When gaseous SiF4(NMe3) (name: tetrafluoro(trimethylamine)silicon) is calculated with ωB97M-V//ωB97X-D3(BJ) (remark: the ion is at best metastable), the Si 3s share of the extra electron's orbital in the fragmented anion is 35 %, the Si 3p share of the extra electron's orbital in the fragmented anion is 25 %, the F 2p share of the extra electron's orbital in the fragmented anion is 20 %, the share of the extra electron's orbital in the fragmented anion that lies outside the free atoms' occupied shells is 12 % and the root-mean-square radius of the extra electron's orbital in the fragmented anion is 1.9 Å.